Computed values

Compound & Space group & System & Method & Mean isomer shift δ with respect to InSb [mm/s] \\
\hline
Zr$_{10}$IrSb$_5$ & I422 & recoil-free γ-ray resonance absorption by antimony-121 & r2SCAN meta-GGA & 2.29 \\
La$_6$BiSb$_3$As$_2$ & C2/m & recoil-free γ-ray resonance absorption by antimony-121 & r2SCAN+rVV10 & 1.03 \\
Ca$_2$CuAuSb$_2$ & Pm & recoil-free γ-ray resonance absorption by antimony-121 & r2SCAN meta-GGA & 1.04 \\
Bi$_2$Sb$_2$Po$_3$Se$_3$ & R3m & recoil-free γ-ray resonance absorption by antimony-121 & r2SCAN+rVV10 & -6.15 \\
MnFe$_3$Sb$_2$(PO$_4$)$_6$ & P1 & recoil-free γ-ray resonance absorption by antimony-121 & r2SCAN meta-GGA & -7.80 \\
Pr$_3$TiSb$_5$ & P6$_3$/mcm & recoil-free γ-ray resonance absorption by antimony-121 & r2SCAN+rVV10 & 0.27 \\
SbP$_2$O$_7$ & Pna2$_1$ & recoil-free γ-ray resonance absorption by antimony-121 & r2SCAN meta-GGA & 0.36 \\
BaSr2Al2Sb4 & C2/m & 121Sb Mössbauer spectrum & r2SCAN+rVV10 & 0.56 \\
TbPdSb$_2$ & P4/nmm & recoil-free γ-ray resonance absorption by antimony-121 & r2SCAN meta-GGA & -0.21 \\
La$_6$Sb$_3$P$_2$Te & C2/m & recoil-free γ-ray resonance absorption by antimony-121 & r2SCAN+rVV10 & 1.06 \\
tricalcium diantimonide & Pnma & recoil-free γ-ray resonance absorption by antimony-121 & r2SCAN+rVV10 & 1.48 \\
Ba$_4$Sb$_2$SiS$_{11}$ & Cmc2$_1$ & recoil-free γ-ray resonance absorption by antimony-121 & r2SCAN+rVV10 & -4.46 \\
Sr5Al2Sb6 & Pbam & 121Sb Mössbauer spectrum & r2SCAN+rVV10 & 0.88 \\
YSc2ZrSb2 & I4mm & 121Sb Mössbauer spectrum & r2SCAN meta-GGA & 2.14 \\
Ca$_2$Rh$_4$PtSb$_3$ & P-4m2 & recoil-free γ-ray resonance absorption by antimony-121 & r2SCAN meta-GGA & 1.76 \\
Ba2SbBr & C2/c & 121Sb Mössbauer spectrum & r2SCAN+rVV10 & 1.10 \\
La$_6$Sb$_3$Se$_2$S & C2/m & recoil-free γ-ray resonance absorption by antimony-121 & r2SCAN+rVV10 & 1.17 \\
IrFeTi2Sb2 & R3m & 121Sb Mössbauer spectrum & r2SCAN meta-GGA & 2.83 \\
Cu6Hg3Sb4S12 & R3 & 121Sb Mössbauer spectrum & r2SCAN meta-GGA & -3.40 \\
RuCuSb$_6$ & C2/m & recoil-free γ-ray resonance absorption by antimony-121 & r2SCAN+rVV10 & -1.05 \\
Hf$_3$Pd$_4$Sb$_4$ & I-42m & recoil-free γ-ray resonance absorption by antimony-121 & r2SCAN meta-GGA & 1.86 \\
CaAgSb & P-62m & 121Sb Mössbauer spectrum & r2SCAN meta-GGA & 1.35 \\
LaY$_2$ScSb$_4$ & P2/m & recoil-free γ-ray resonance absorption by antimony-121 & r2SCAN+rVV10 & 1.26 \\
Zr$_2$Nb$_4$C$_3$Sb$_3$ & C2/c & recoil-free γ-ray resonance absorption by antimony-121 & r2SCAN meta-GGA & 0.60 \\